Calculated properties

| Compound | Space group | Case | Theory | Remark | Result |
|---|---|---|---|---|---|
| H3O⁺-mediated In–N bond hydrolysis in In(OH)2(H2O)–NH2 (InN cluster model) in aqueous solution | - | extra explicit H2O: 3, etchant: 1 mol/L, reaction type: hydrolysis | ωB97M-V/C-PCM//B3LYP-D4 | this method missed its lab check; the change with temperature is unreliable; the metal has fewer neighbors than in many solids, so may react far more easily than its film; the metal may hold too few waters; ωB97M-V's barriers on metals are below measured ones | log10 of the Eyring rate per bond in s⁻¹ (80 °C, 1 mol/L of etchant) 3.4; log10 of the Eyring rate per bond in s⁻¹ (160 °C, 1 mol/L of etchant) 5.1 |
| CH3CH2OH* → CH2CH2OH* + H* on Ru(0001) with 2.9 trimethylenemethane units per nm² preadsorbed | - | 1.02 nm² cell, tmm: trimethylenemethane | harmonic transition-state theory on r2SCAN+rVV10//rev-vdW-DF2 | the same calculation in rev-vdW-DF2 missed its lab check on clean surfaces' barriers | log10 of the forward rate constant in s⁻¹ (200 °C) 0.2; log10 of the forward rate constant in s⁻¹ (300 °C) 1.9; log10 of the forward rate constant in s⁻¹ (400 °C) 3.1; log10 of the backward rate constant in s⁻¹ (300 °C, per site at unit coverages) 4.7; log10 of the reaction probability per collision from the gas (300 °C, if the layer doesn't block it) -10.6 |
| Si(110) covered with hydrogen except at the reacting site | - | band of the Si-H stretch of SiH bonded to three Si (the higher in wavenumber of 2 such; one mode per cell) at the reacting site after the step H2O(g) → OH* + H* (at two bonded surface atoms (bare Si and bare Si)), 1.3 nm² supercell | r2SCAN+rVV10 | the product may have lower forms | harmonic wavenumber 2143 cm-1; anharmonic wavenumber (Morse estimate) 2063 cm-1; harmonic wavenumber with D in place of H 1541 cm-1 |
| fluorinated (-111)-oriented slab of monoclinic HfO2 with 18.3 × 10¹⁴ fluorine atoms per cm² | - | reaction Hf(hfac)4* → Hf vacancy + Hf(hfac)4(g) at a top Hf atom (originally bonded to 6 F; already out on the surface, 6.3 Å from its lattice site), rebuilt surface, 1.31 nm² simulation cell | rev-vdW-DF2//r2SCAN+rVV10 | not checked against measurements; crowded by its periodic images; the surface has many rebuilt forms, and lower ones may exist; the surface is metastable, as it has a lower form | desorption energy of the etch product 1.68 eV |
| gaseous Ni(OH)(iPr-amd) | - | name: (N,N'-diisopropylacetamidinato)(hydroxo)nickel | G0W0@ωB97X-D3(BJ)//ωB97X-D3(BJ) | not checked against measurements | binding energy of occupied level 25 (counted from the highest, with levels of like energy grouped) 13.7 eV; binding energy of occupied level 26 (counted from the highest, with levels of like energy grouped) 13.7 eV; binding energy of occupied level 27 (counted from the highest, with levels of like energy grouped) 13.8 eV; binding energy of occupied level 28 (counted from the highest, with levels of like energy grouped) 13.9 eV; binding energy of occupied level 29 (counted from the highest, with levels of like energy grouped) 14.3 eV; binding energy of occupied level 30 (counted from the highest, with levels of like energy grouped) 14.4 eV |
| amorphous In-Ga-Zn oxide (In:Ga:Zn = 3:2:1) | - | Zn atom (bonded to 4 O; 2.92 Å from the defect) at an O vacancy holding one H (charge +1; as H on metal; the missing O was bonded to 2 In, 1 Ga and 1 Zn; nearest metals In at 2.0 Å, In at 2.1 Å, Ga at 2.7 Å, Zn at 2.9 Å and Zn at 3.0 Å) | r2SCAN | such values missed their lab check; a learned potential made the glass | quadrupole coupling C_Q of ⁶⁷Zn 28.3 MHz; field-gradient asymmetry η 0.62 |
| RhF6* dissociation to RhF5* + F* on NH/Rh(111) with 6.0 NH species/nm² | - | 1.01 nm² surface supercell | harmonic transition-state theory on optB88-vdW//rev-vdW-DF2 | the same calculation in rev-vdW-DF2 missed its lab check on clean surfaces' barriers; the layer rearranges into a higher form than its reference, and a lower one may exist; may be too fast, as any rise to the separated fragments isn't counted | log10 of the forward rate constant in s⁻¹ (200 °C) 4.6; log10 of the forward rate constant in s⁻¹ (300 °C) 5.9; log10 of the forward rate constant in s⁻¹ (400 °C) 6.9 |
| ZrSi2 | Cmcm, orthorhombic | interstitial Fe (Fe_i) diffusion, unit cell chosen so that c < a < b | RPBE on r2SCAN geometries | not checked against measurements | migration barrier (within the (010) plane) 3.70 eV; upper bound on the migration barrier (in all three dimensions) 5.09 eV; solution energy at the highest saddle (against bulk Fe) 2.76 eV |
| hydroxylated monoclinic HfO2(-111) with terminal and bridging OH densities of 2.3 and 2.3 nm⁻² respectively | - | band of the bend of CH bonded to two C and Hf (mixed with the C-C stretch of CH bonded to two C and Hf; the 4th highest in wavenumber of 6 such; 4 modes per cell) at the reacting site after the step O-H* + HfCp2Cl2 → O-Hf(C5H5)2Cl* + HCl, 1.3 nm² supercell | rev-vdW-DF2 | such values missed their lab check in r2SCAN+rVV10; the product may have lower forms | harmonic wavenumber (intensity-weighted mean) 1011 cm-1 |
| an In vacancy with added 2 H near the interface of amorphous HfO2 on amorphous In2O3 | - | 3.0 Å into the amorphous In2O3 from interface 1 | HISS | one site in one model; includes a wider rearrangement of the stack; a broken-symmetry spin state; not checked against measurements | binding energy (positive if bound) relative to 2 free H atoms (charge +2 before and after) 8.45 eV |
| reaction Ta(CH3)3Cl2(g) → 3/5 TaC(s) + 3/20 C(s) + 2/5 TaCl5(g) + 9/4 CH4(g) | - | - | optB88-vdW//rev-vdW-DF2 | this method missed its lab check, putting depositions too far uphill | electronic reaction energy -2.39 eV; reaction free energy with each gas at 1 bar (200 °C) -3.12 eV; reaction free energy with each gas at 1 bar (300 °C) -3.26 eV; reaction free energy with each gas at 1 bar (400 °C) -3.40 eV |
| α-GaN | - | Ga-site Be paired with interstitial Be, q = +1, point group Cs | r2SCAN | - | bond length Be-N (the shortest at the defect) 1.587 Å; bond length Be-N (the 2nd shortest at the defect) 1.675 Å; net spin moment 0 μB |